According to HSE, a Ti–O defect pair (Ti_Hf–O_i) in baddeleyite-type HfO2 (charge +1, spin 1/2, about C1 symmetry, nucleus: Hf with 8 O at 2.04 to 2.75 Å, 2.75 Å from the atom with the most spin) (remark: the isotropic part lacks core polarization) has an isotropic component of the ¹⁷⁷Hf hyperfine tensor of 3.22 MHz and a ¹⁷⁷Hf dipolar HFC A_dip (A∥ = A_iso + 2A_dip) of 1.52 MHz.